First-principles data

At the ωB97M-V/SMD//B3LYP-D4 level, TS2 of H₂O₂-mediated oxidation of the Ge-Si bond in the GeH₂(SiH₃)-SiH₃ cluster (SiGe model) in aqueous solution (6 further explicit waters, etchant at 1 mol/L, multistep oxidation; at this point: Ge-Si breaks) shows a Wiberg bond order (WBO) of the germanium–silicon bond to the leaving group of 0.29, a charge of the central Ge in Knizia's intrinsic atomic orbital scheme of -0.34 e and an IAO partial charge of the leaving silicon atom of 0.87 e.

At the ωB97M-V/SMD//B3LYP-D4 level, the intermediate in the aqueous oxidation of the Ge-Si bond of Ge(OH)2-Si on an edge of a ten-atom cage cut from silicon and capped with H, as on a (100) face, with Si elsewhere (a cluster model of SiGe) by peracetic acid (3 further explicit waters, etchant at 1 mol/L, multistep oxidation; at this point: with the bond whole) shows a Wiberg bond order (WBO) of the germanium–silicon bond to the leaving group of 0.83, a charge of the central Ge in Knizia's intrinsic atomic orbital scheme of 0.77 e and an IAO partial charge of the leaving silicon atom of 0.39 e.

According to ωB97M-V/SMD//B3LYP-D4, the first transition state of the OH⁻ (with N(CH₃)₄⁺) cleavage of the Ge-Si bond in Ge(SiH₃)₂(OH)-SiH₃, a cluster model of SiGe, in water (3 further explicit waters, etchant at 1 mol/L, its parts already together, associative path; at this point: Ge-O forms and H transfer) has a Wiberg bond order (WBO) of the germanium–silicon bond to the leaving group of 0.96, a charge of the central Ge in Knizia's intrinsic atomic orbital scheme of 0.33 e, an IAO partial charge of the leaving silicon atom of 0.43 e and a Wiberg bond order (WBO) of the forming germanium–oxygen bond of 0.09.

According to ωB97M-V/SMD//B3LYP-D4, the transition state in the aqueous oxidation of the Ge-Si bond of GeH3-SiH3 (a cluster model of SiGe) by peracetic acid with HF (3 further explicit waters, etchant at 1 mol/L, its parts already together, one-step oxidation; at this point: Ge-O forms, Si-O forms, Ge-Si breaks, O-O breaks and H transfer) has a Wiberg bond order (WBO) of the germanium–silicon bond to the leaving group of 0.75, a charge of the central Ge in Knizia's intrinsic atomic orbital scheme of 0.18 e, an IAO partial charge of the leaving silicon atom of 0.64 e and a Wiberg bond order (WBO) of the forming germanium–oxygen bond of 0.15.

At the ωB97M-V/SMD//B3LYP-D4 level, the first transition state in the aqueous oxidation of the Ge-Si bond of Ge(SiH3)(OH)F-SiH3 (a cluster model of SiGe) by peracetic acid (3 further explicit waters, etchant at 1 mol/L, multistep oxidation; at this point: Si-O forms and 3 H transfers) shows a Wiberg bond order (WBO) of the germanium–silicon bond to the leaving group of 0.85, a charge of the central Ge in Knizia's intrinsic atomic orbital scheme of 0.84 e and an IAO partial charge of the leaving silicon atom of 0.56 e.

According to ωB97M-V/SMD//B3LYP-D4, the second intermediate in the cleavage of the Ge–Si bond of the SiGe cluster model Ge(OH)F₂-SiH₃ by HF₂⁻ in aqueous solution (3 further explicit waters, etchant at 1 mol/L, associative path; at this point: adduct) has a Wiberg bond order (WBO) of the germanium–silicon bond to the leaving group of 0.88, a charge of the central Ge in Knizia's intrinsic atomic orbital scheme of 1.43 e and an IAO partial charge of the leaving silicon atom of 0.35 e.